We ran r2SCAN+rVV10 on the (031) Y3Ni4Zn2 surface [#38] (treated as non-magnetic) and found that its γ_surf is 1.6 J m-2.